DFT results

compound & method & remark & result \\
\hline
hexagonal MgB₂ (101̄0) on an orthorhombic LiC (101) substrate & r2SCAN+rVV10 & - & shortest film–substrate distance 1.52 angstrom; dipole potential step across the interface 2.53 eV \\
MgS₀.₆₂₅Se₀.₃₇₅/GaAs₀.₇₅Sb₀.₂₅ heterojunction on InP(110) & HSE06 + spin-orbit coupling & - & valence-band edge of MgS₀.₆₂₅Se₀.₃₇₅ above that of GaAs₀.₇₅Sb₀.₂₅ -2.297 eV; theoretical band gap E_g of MgS₀.₆₂₅Se₀.₃₇₅ 3.582 eV; theoretical band gap E_g of GaAs₀.₇₅Sb₀.₂₅ 0.501 eV \\
TiO₂ (001) (anatase structure) covered by In (101) & r2SCAN+rVV10 & - & equilibrium interface separation d_eq 1.63 angstrom \\
cubic CdSe (110) on an orthorhombic AlTaO₄ (010) substrate & r2SCAN+rVV10 & - & separation work 0.57 J m⁻²; shortest film–substrate distance 2.30 angstrom; dipole potential step across the interface 0.12 eV \\
SrMoO₄ (112) (scheelite type) covered by Pt (001) & r2SCAN+rVV10 & - & equilibrium interface separation d_eq 1.32 angstrom \\
GaP/Al0.125Ga0.875As0.5P0.5 on GaP(001) & HSE06 + spin-orbit coupling & - & conduction-band edge of Al₀.₁₂₅Ga₀.₈₇₅As₀.₅P₀.₅ above that of GaP -0.064 eV; valence-band edge of GaP above that of Al₀.₁₂₅Ga₀.₈₇₅As₀.₅P₀.₅ -0.319 eV; theoretical band gap E_g of GaP 2.218 eV; theoretical band gap E_g of Al₀.₁₂₅Ga₀.₈₇₅As₀.₅P₀.₅ 1.836 eV \\
ZrRh₃/Si (001) & r2SCAN & - & interface energy -1.32 J m⁻² \\
orthorhombic GdScO₃ (100)/cubic ZnS (110) interface & r2SCAN+rVV10 with HSE06 band edges & 4f levels left out & valence-band edge of GdScO₃ above that of ZnS -1.63 eV; conduction-band edge of GdScO₃ above that of ZnS 1.25 eV \\